Crystal; Symmetry; Case; Theory; Remark; Result
Ca3Cu4; R-3; neutral Ca self-interstitial (Ca_i), 28 atoms/cell; r2SCAN; doubtful: the cell, or its vacuum, may be too small for this result; density of electronic states g(E) within roughly 0.4 eV on either side of the Fermi level 0.493 states/eV per atom
C14 Be2W; P63/mmc; neutral W-on-Be antisite (site 2 of 2), 36-atom cell; PBEsol; -; density of electronic states g(E) within roughly 0.4 eV on either side of the Fermi level 0.304 states/eV per atom
CaNiCN; P4/nmm; B dopant on a N site (BN), 1 out of 8; HSE06; -; density of electronic states g(E) within roughly 0.4 eV on either side of the Fermi level 0.220 states/eV per atom
V4ZnGeC2; P-6m2; -; r2SCAN; -; density of electronic states g(E) within roughly 0.4 eV on either side of the Fermi level 0.632 states/eV per atom
WSi4C5; R3m; vanadium dopant on a W site, 1 out of 4; vdW-DF-cx; -; density of electronic states g(E) within roughly 0.4 eV on either side of the Fermi level 0.220 states/eV per atom
BaAgSi; Immm; neutral Si-on-Ag antisite, 24-atom cell; PBEsol; -; density of electronic states g(E) within roughly 0.4 eV on either side of the Fermi level 0.592 states/eV per atom
Ru2RhCoAl4; R-3m; neutral Co vacancy, 32-atom cell; LDA; -; density of electronic states g(E) within roughly 0.4 eV on either side of the Fermi level 0.501 states/eV per atom
Sc4CSb2; I4/mmm; neutral Sc vacancy (14-fold site), 35-atom cell; HSE06; -; density of electronic states g(E) within roughly 0.4 eV on either side of the Fermi level 0.557 states/eV per atom
TaW7; P-4m2; Zr dopant on a Ta site (ZrTa), 1 out of 4; HISS; -; density of electronic states g(E) within roughly 0.4 eV on either side of the Fermi level 0.425 states/eV per atom
Ta4MoWO12; C2/m; -; r2SCAN; doubtful; "density of electronic states g(E) within roughly 0.4 eV on either side of the Fermi level 0.241 states/eV per atom; degree of spin polarisation around EF 32.71 %"
Rb2NbCl6; Fm-3m; -; HSE03; doubtful: the average over energy may be far from the value at the Fermi level itself, and can even change the other way; density of electronic states g(E) within roughly 0.4 eV on either side of the Fermi level 0.813 states/eV per atom
Ni2AuIn; P4/mmm; Ag dopant on an Au site (AgAu), 1 out of 8; rMS-RPBEl; doubtful: the average over energy may be far from the value at the Fermi level itself, and can even change the other way; density of electronic states g(E) within roughly 0.4 eV on either side of the Fermi level 0.614 states/eV per atom
D022 TaPd3; I4/mmm; Ti dopant on a Pd site (TiPd) (site 1 of 2), 1 out of 27; HISS; -; density of electronic states g(E) within roughly 0.4 eV on either side of the Fermi level 0.273 states/eV per atom
SnSi5; P3m1; As dopant on a Si site (AsSi) (site 5 of 10), 1 out of 30; r2SCAN; -; density of electronic states g(E) within roughly 0.4 eV on either side of the Fermi level 0.133 states/eV per atom
B2 NiMn; Pm-3m; Bi substituting for Ni, 6.25% Bi; PBEsol; -; "density of electronic states g(E) within roughly 0.4 eV on either side of the Fermi level 0.851 states/eV per atom; degree of spin polarisation around EF -42.45 %; cell spin magnetic moment 66.11 Bohr magnetons; largest atomic spin magnetic moment 3.416 Bohr magnetons"
Hf2ZrC2N; P3m1; B dopant on a C site (BC) (next to 6 Hf), 5.56% B doping; MGGAC; -; density of electronic states g(E) within roughly 0.4 eV on either side of the Fermi level 0.147 states/eV per atom
Sc4As2PS; Imma; -; PBEsol; -; "density of electronic states g(E) within roughly 0.4 eV on either side of the Fermi level 0.255 states/eV per atom; ω_max(Γ) of the simulation cell 308.4 cm-1; mixing energy relative to Sc4As3S and Sc4P3S in the Cmmm structure 6.52 meV atom⁻¹"
B20 PtAl; P213; Bi substituting for Pt, 1 in 16; HISS; -; density of electronic states g(E) within roughly 0.4 eV on either side of the Fermi level 0.184 states/eV per atom
Hf4ZrSe8Te2; P3m1; -; HSE06+D3(BJ); -; density of electronic states g(E) within roughly 0.4 eV on either side of the Fermi level 0.119 states/eV per atom
Ti5Ge3; P6_3/mcm; Ta dopant on a Ge site (TaGe), 1 out of 12; HSE06; -; density of electronic states g(E) within roughly 0.4 eV on either side of the Fermi level 0.490 states/eV per atom
ScHf3N2; P-3m1; neutral N self-interstitial (N_i), 36 atoms/cell; r2SCAN+D3(BJ); -; density of electronic states g(E) within roughly 0.4 eV on either side of the Fermi level 0.547 states/eV per atom
HfV8Mo3; P3m1; neutral Mo vacancy (Vac_Mo) (next to 4 Mo and 12 V), 36 atoms/cell; rMS-RPBEl; -; density of electronic states g(E) within roughly 0.4 eV on either side of the Fermi level 1.065 states/eV per atom
Bi2Pd; Pa-3; -; r2SCAN; -; density of electronic states g(E) within roughly 0.4 eV on either side of the Fermi level 0.438 states/eV per atom
FeBiO4; Cmmm; neutral O vacancy (VO) (4-fold site), 24 atoms/cell; OFR2; -; "density of electronic states g(E) within roughly 0.4 eV on either side of the Fermi level 0.255 states/eV per atom; degree of spin polarisation around EF 0.85 %; largest atomic spin magnetic moment 3.921 Bohr magnetons"